formula  case  functional  remark  E_seg relative to a substitutional site in bulk Cu (negative if bound) [eV]
Zn at the Σ5 symmetric tilt grain boundary on the (210) plane with [001] tilt axis in fcc Cu  substituting on the most open Cu site, one solute atom per 0.86 nm²  DFT (r2SCAN)  this method missed its lab check  -0.16